Computed values

## a-SiO2 slab with 4.1 surface OH per nm², SiHCl3 adsorbed, simulation cell cross-section 1.45 nm²
transition-state theory on ωB97M-V//r2SCAN+rVV10 results
remark: not checked against measurements; one patch of a glass that a learned potential made; the slab has a lower form
Arrhenius parameter E_a of molecular desorption at 250 °C: 0.56 eV
log10 k_des (k_des in s⁻¹) for desorption of the intact molecule at 150 °C: 9.3
log10 k_des (k_des in s⁻¹) for desorption of the intact molecule at 250 °C: 10.6
log10 k_des (k_des in s⁻¹) for desorption of the intact molecule at 350 °C: 11.4
log10 k_des (k_des in s⁻¹) for desorption of the intact molecule at 450 °C: 12.0